Simulation summary

| formula | symmetry | case | functional | remark | result |
|---|---|---|---|---|---|
| InGaZnO4 | P2/m | Al on Ga's site next to Sn on Ga's site, Ga and Zn ordered in rows, charge +1, atom: Al with 5 O at 1.80 to 2.09 Å, part of the defect | r²SCAN ΔSCF | such values missed their lab check, which had only other elements | ΔE_B(Al 2p) relative to Al_Ga (q = 0) 0.36 eV; initial-state Al 2p binding-energy shift with respect to the Al_Ga defect with charge 0 0.36 eV; final-state contribution to the Al 2p core-level shift relative to Al on the Ga site in charge state 0 0.00 eV |
| bare Cu(111) | - | F atom (bonded to Mo; F-Mo 1.86 Å) of intact adsorbed MoF6, coverage 1.14 per nm² | r²SCAN ΔSCF on r²SCAN+rVV10 geometries | not checked against measurements; a charge-transfer final state, so the main line may lie higher | ΔE_B(F 1s) relative to Mo-bonded F in MoF₆ gas with the surface's pre-adsorption work function added -5.23 eV; final-state contribution to the F 1s core-level shift relative to F bonded to Mo in gas-phase MoF₆, with the work function of the adsorbate-free surface added -3.05 eV |
| the gas-phase dissociative ionization e⁻ + BH2Et → BHEt⁺ + H + 2 e⁻ | - | - | B2GP-PLYP-D3(BJ)//ωB97X-D3(BJ) | not checked against measurements | thermochemical threshold at 0 K 11.16 eV |
| MgO | - | C atom occupying an O lattice site (C(O)) | DD-RSH-CAM | the host's gap may be too wide | transition level ε(4+/1+) measured from the VBM 3.25 eV; transition level ε(4+/1+) measured down from the CBM 5.28 eV; transition level ε(1+/0) measured from the VBM 3.88 eV; transition level ε(1+/0) measured down from the CBM 4.65 eV; transition level ε(0/1−) measured from the VBM 5.17 eV; transition level ε(0/1−) measured down from the CBM 3.35 eV |
| amorphous Si₃N₄ film surface with NH₂ and NH site densities of 4.3 and 4.3 nm⁻², respectively | - | bis(ethylcyclopentadienyl)ruthenium adsorbed on a full inhibitor layer of acetylacetone (enol) (bound by Hacac + NH2* → C5H7O2* + NH3; 3.4 per nm²), 1.16 nm² supercell, gas pressure 10 Pa | transition-state theory on HSE06-D3(BJ)//r²SCAN+rVV10 | not checked against measurements; one patch of a glass that a learned potential made; the slab has a lower form; with estimated vibrations | log10 of the equilibrium fractional coverage by the intact molecule at 250 °C, ignoring reactions -7.8 |
| (111) surface of iridium with 25% of its fcc hollows occupied by oxygen in a 2×2 superstructure | - | N atom (in C10H28N5Ta; bonded to 2 C and Ta; N-C 1.45 to 1.46 Å, N-Ta 2.01 Å; one of 3 alike) of reacted Ta(NMe2)5 (split into C10H28N5Ta (on Ir and O) and 2 × H (on Ir)), adsorbate coverage of 0.98 per nm² | PBEsol ΔSCF on r²SCAN+rVV10 geometries | its lab check passed, but had no case like this; other products may be lower | BE(N 1s) relative to the Fermi edge with single-line experimental calibration 397.94 eV |
| an O vacancy with 2 N in place of 2 O beside it near the interface of amorphous HfO2 on amorphous In3GaZn2O8 | - | 0.5 Å into the amorphous In3GaZn2O8 from interface 1 | HSE06 | one site in one model; the glass itself may hold the carrier; the defect moves or rebonds away from this site; includes a wider rearrangement of the stack; this method missed its lab check | (+3/0) charge transition level above the VBM of amorphous In₃GaZn₂O₈ 2.03 eV |
| Si | - | Zn interstitial (Znᵢ), q = +1, S = 1/2, approximately T_d symmetry | r²SCAN on HSE06 geometries | probably depends on the cell's size | total spin population on the Si atoms 0.82 electrons; total spin population on the Zn atoms 0.18 electrons |
| Al₃Zr | Pm-3m, #221 | 0.2 at% Zr above stoichiometry | RPBE + transition-state theory with r²SCAN vibrations | the same calculation in r2SCAN missed its lab check on diffusion in compounds; a lower path may exist | activation energy for net-transport (not tracer) diffusion of Zr at 300 °C 1.30 eV; log10 of the mass-transport (non-tracer) diffusion coefficient of Zr in cm²/s at 100 °C -23.1; log10 of the mass-transport (non-tracer) diffusion coefficient of Zr in cm²/s at 300 °C -17.0; log10 of the mass-transport (non-tracer) diffusion coefficient of Zr in cm²/s at 400 °C -15.3 |
| single Mo adatom at a close-packed step of Ta(110) | - | - | transition-state theory on RPBE with PBEsol's prefactor | the same calculation in r2SCAN+rVV10 missed its lab check on barriers | terrace hopping rate per path at 25 °C 900 s⁻¹; terrace hopping rate per path at 100 °C 70000 s⁻¹; terrace hopping rate per path at 250 °C 9.9e+06 s⁻¹; terrace hopping rate per path at 400 °C 1.6e+08 s⁻¹ |
| amorphous HfO₂ with a surface OH density of 6.7 nm⁻² | - | surface Hf atom (bonded to 6 O, and to O of the adsorbate; 3.2 Å below the adsorbate-free surface's top heavy atom) beside reacted MeSO3H (split into CH3O3S (on Hf) and H (on O)), adsorbate coverage of 0.84 per nm² | r²SCAN on r²SCAN+rVV10 geometries | one small patch, and a learned potential made the glass; other products may be lower | net Bader charge of the hafnium atom in the ground state 2.66 e; q_Bader(Hf) with the core hole (hole charge included) 2.81 e |
| zb-AlN:Cr with Cr on 16.7% of cation sites | - | stress-free, Al₄₀Cr₈N₄₈ SQS supercell, one configuration | r2SCAN | not checked against measurements | unit-cell dimension a 4.393 Å |